compound, space group, theory, result
RbBBr3, "Pnnm, no. 58", r2SCAN with spin–orbit coupling, valence spin splitting 0.00 meV; valence spin splitting coefficient α 0.00 eV Å; conduction spin splitting 0.00 meV; conduction spin splitting coefficient α 0.00 eV Å
Na2BO3H, "Pnma, no. 62", r2SCAN with spin–orbit coupling, valence spin splitting 0.00 meV; valence spin splitting coefficient α 0.00 eV Å; conduction spin splitting 0.00 meV; conduction spin splitting coefficient α 0.00 eV Å
Sc2ZnF8, "C2/m, no. 12", r2SCAN with spin–orbit coupling, valence spin splitting 0.00 meV; valence spin splitting coefficient α 0.00 eV Å; conduction spin splitting 0.00 meV; conduction spin splitting coefficient α 0.00 eV Å
FrAgThS3, Cmcm, r2SCAN with spin–orbit coupling, valence spin splitting 0.00 meV; valence spin splitting coefficient α 0.00 eV Å; conduction spin splitting 0.00 meV; conduction spin splitting coefficient α 0.00 eV Å
BiYRb2S4, "P2/m, no. 10", r2SCAN with spin–orbit coupling, valence spin splitting 0.00 meV; valence spin splitting coefficient α 0.00 eV Å; conduction spin splitting 0.00 meV; conduction spin splitting coefficient α 0.00 eV Å
InNaTeSe, "Cc, no. 9", r2SCAN with spin–orbit coupling, valence spin splitting 35 meV; valence spin splitting coefficient α 0.39 eV Å; conduction spin splitting 6 meV; conduction spin splitting coefficient α 0.30 eV Å
C14H12N2O3S, "P-1, no. 2", r2SCAN with spin–orbit coupling, valence spin splitting 0.00 meV; valence spin splitting coefficient α 0.00 eV Å; conduction spin splitting 0.00 meV; conduction spin splitting coefficient α 0.00 eV Å
ordered Cd0.2Zn0.8S, "P3m1, no. 156", r2SCAN with spin–orbit coupling, valence spin splitting 0.00 meV; conduction spin splitting 0.00 meV
ZrSeS, "P2_1/m, no. 11", r2SCAN with spin–orbit coupling, valence spin splitting 0.00 meV; valence spin splitting coefficient α 0.00 eV Å; conduction spin splitting 0.00 meV; conduction spin splitting coefficient α 0.00 eV Å
Cs4OI2, "I4/mmm, no. 139", r2SCAN with spin–orbit coupling, valence spin splitting 0.00 meV; valence spin splitting coefficient α 0.00 eV Å; conduction spin splitting 0.00 meV; conduction spin splitting coefficient α 0.00 eV Å
Ca3Ti2O7, I4/mmm, r2SCAN with spin–orbit coupling, valence spin splitting 0.00 meV; valence spin splitting coefficient α 0.00 eV Å; conduction spin splitting 0.00 meV; conduction spin splitting coefficient α 0.00 eV Å
Mg2Fr2Te3, "C2/m, no. 12", r2SCAN with spin–orbit coupling, valence spin splitting 0.00 meV; valence spin splitting coefficient α 0.00 eV Å; conduction spin splitting 0.00 meV; conduction spin splitting coefficient α 0.00 eV Å
YHCl2, "P6_3/mmc, no. 194", r2SCAN with spin–orbit coupling, valence spin splitting 0.00 meV; valence spin splitting coefficient α 0.00 eV Å; conduction spin splitting 0.00 meV; conduction spin splitting coefficient α 0.00 eV Å
Lu2(SO4)3, R-3c, r2SCAN with spin–orbit coupling, valence spin splitting 0.00 meV; valence spin splitting coefficient α 0.00 eV Å; conduction spin splitting 0.00 meV; conduction spin splitting coefficient α 0.00 eV Å
Rb5IO6, "C2/m, no. 12", r2SCAN with spin–orbit coupling, valence spin splitting 0.00 meV; valence spin splitting coefficient α 0.00 eV Å; conduction spin splitting 0.00 meV; conduction spin splitting coefficient α 0.00 eV Å
Cd2GeCl6, "P-31m, no. 162", r2SCAN with spin–orbit coupling, valence spin splitting 0.00 meV; valence spin splitting coefficient α 0.00 eV Å; conduction spin splitting 0.00 meV; conduction spin splitting coefficient α 0.00 eV Å
ScBiO3, "P2_1/c, no. 14", r2SCAN with spin–orbit coupling, valence spin splitting 0.00 meV; valence spin splitting coefficient α 0.00 eV Å; conduction spin splitting 0.00 meV; conduction spin splitting coefficient α 0.00 eV Å
Ac2H2TeSe, "P-3m1, no. 164", r2SCAN with spin–orbit coupling, valence spin splitting 0.00 meV; valence spin splitting coefficient α 0.00 eV Å; conduction spin splitting 0.00 meV; conduction spin splitting coefficient α 0.00 eV Å
Na2H2P2O7, Fddd, r2SCAN with spin–orbit coupling, valence spin splitting 0.00 meV; valence spin splitting coefficient α 0.00 eV Å; conduction spin splitting 0.00 meV; conduction spin splitting coefficient α 0.00 eV Å
NaCaPO4, Cmcm, r2SCAN with spin–orbit coupling, valence spin splitting 0.00 meV; valence spin splitting coefficient α 0.00 eV Å; conduction spin splitting 0.00 meV; conduction spin splitting coefficient α 0.00 eV Å
Zn4O3S, "I-42m, no. 121", r2SCAN with spin–orbit coupling, valence spin splitting 0.00 meV; conduction spin splitting 0.00 meV
AuAgBaSe2, "Cmme, no. 67", r2SCAN with spin–orbit coupling, valence spin splitting 0.00 meV; valence spin splitting coefficient α 0.00 eV Å; conduction spin splitting 0.00 meV; conduction spin splitting coefficient α 0.00 eV Å
C18H14Br4N2O6, "P-1, no. 2", r2SCAN with spin–orbit coupling, valence spin splitting 0.00 meV; valence spin splitting coefficient α 0.00 eV Å; conduction spin splitting 0.00 meV; conduction spin splitting coefficient α 0.00 eV Å
IrRbCs2Cl6, "Fm-3m, no. 225", r2SCAN with spin–orbit coupling, valence spin splitting 0.00 meV; valence spin splitting coefficient α 0.00 eV Å; conduction spin splitting 0.00 meV; conduction spin splitting coefficient α 0.00 eV Å